r²SCAN-D4//ωB97X-D3(BJ) predicts that the gas-phase silylation MoH2Cp2 + SiH4 → MoH(SiH3)Cp2 + H2 (remark: not checked against measurements) has a reaction enthalpy ΔH_r (298 K) of -22.8 kJ mol⁻¹. PBE0-D3(BJ) gives the gas-phase reaction Zn(OMe)2 + NH3 → Zn(NH2)(OMe) + MeOH (remark: not checked against measurements) a ΔrH(298 K) of 8.6 kJ mol⁻¹ and a reaction entropy change at 298 K, 1 bar of 15 J/(mol K). r²SCAN+rVV10//PBE0-D3(BJ) predicts that the gas-phase reaction cyclo[C(CH(CH3)2)CH2CH2CH(CH3)CH2CH] → cyclo[C(CHCH3)CH2CH2CH(CH3)CH2CH] + CH3 has a heat of reaction, ΔH, at 298 K of 269.9 kJ mol⁻¹. r²SCAN-D4//ωB97X-D3(BJ) predicts that the ligand redistribution TaI5(g) + Zn(C2H5)2(g) → Ta(C2H5)I4(g) + Zn(C2H5)I(g) (remark: not checked against measurements) has a reaction enthalpy ΔH_r (298 K) of -62.7 kJ mol⁻¹. PBE0-D3(BJ)//ωB97X-D3(BJ) predicts that the gas-phase reaction HfCpCl3 + Si(OH)(OSiH3)3 → HfCp(OH)Cl2 + SiCl(OSiH3)3 (second reactant: a molecular model of a lone silanol; surface modeled: silica) (remark: not checked against measurements) has a reaction enthalpy ΔH_r (298 K) of 40.6 kJ mol⁻¹. r²SCAN-D4//PBE0-D3(BJ) predicts that the gas-phase reaction SiH(NMe2)3 + NH3 → Si(NH2)(NMe2)3 + H2 has a ΔrH(298 K) of -57.5 kJ mol⁻¹. r²SCAN-D4//PBE0-D3(BJ) predicts that the gas-phase reaction In(OEt)3 + H2S → In(OEt)2(SH) + EtOH (remark: not checked against measurements) has a ΔrH(298 K) of -58.5 kJ mol⁻¹. r²SCAN-D4//ωB97X-D3(BJ) predicts that the gas-phase abstraction Mo((CH3)3CN)2(N(CH3)2)2 + H → Mo(CH3C(CH2)(CH3)N)((CH3)3CN)(N(CH3)2)2 + H2 (remark: the same calculation in ωB97M-V missed its lab check on transition metals' reaction enthalpies; a species has a lower, rearranged form) has a reaction enthalpy ΔH_r (298 K) of -21.3 kJ mol⁻¹. r²SCAN-D4//PBE0-D3(BJ) gives the gas-phase reaction CH2F2 → CH2F + F (remark: not checked against measurements) a heat of reaction, ΔH, at 298 K of 481.0 kJ mol⁻¹. PBE0-D3(BJ) gives the gas-phase reaction Ir(MeCp)(cod) + NH3 → Ir(NH2)(cod) + MeCpH (cod: 1,5-cyclooctadiene) (remark: not checked against measurements; a species has a lower, rearranged form) a ΔrH(298 K) of 224.2 kJ mol⁻¹ and a reaction entropy change at 298 K, 1 bar of 51 J/(mol K). CCSD(T)//PBE0-D3(BJ) predicts that the gas-phase reaction SnMe3(NiPr2) → SnHMe3 + iPrN=CMe2 (remark: not checked against measurements) has a ΔrH(298 K) of 66.8 kJ mol⁻¹. ωB97M-V//ωB97X-D3(BJ) predicts that the ligand redistribution RuOF4(g) + AlCl3(g) → RuOClF3(g) + AlCl2F(g) (remark: not checked against measurements) has a reaction enthalpy ΔH_r (298 K) of -60.6 kJ mol⁻¹, a Gibbs free energy of the products relative to the reactants at 100 °C and 1 bar of -67.9 kJ mol⁻¹, a Gibbs free energy of the products relative to the reactants at 200 °C and 1 bar of -69.9 kJ mol⁻¹, a Gibbs free energy of the products relative to the reactants at 300 °C and 1 bar of -71.8 kJ mol⁻¹ and a Gibbs free energy of the products relative to the reactants at 400 °C and 1 bar of -73.8 kJ mol⁻¹. r²SCAN+rVV10//PBE0-D3(BJ) predicts that the gas-phase reaction NbOCl3 → NbCl3 + O (remark: not checked against measurements) has a heat of reaction, ΔH, at 298 K of 751.2 kJ mol⁻¹. ωB97M(2)//PBE0-D3(BJ) predicts that the gas-phase reaction Si(NEt2)4 + NH3 → Si(NH2)(NEt2)3 + HNEt2 (remark: not checked against measurements) has a ΔrH(298 K) of 3.7 kJ mol⁻¹. CCSD(T)//PBE0-D3(BJ) predicts that the gas-phase reaction Ir(CH2CHCHCH2)Cp → Ir(CH2CHCHCH2) + Cp (remark: not checked against measurements) has a heat of reaction, ΔH, at 298 K of 531.3 kJ mol⁻¹. CCSD(T)//PBE0-D3(BJ) predicts that the gas-phase reaction Ir(Me-amd)(CO)2 + H2 → IrH(CO)2 + HMe-amd (Me-amd: N,N'-dimethylacetamidinato) (remark: not checked against measurements) has a ΔrH(298 K) of 179.3 kJ mol⁻¹.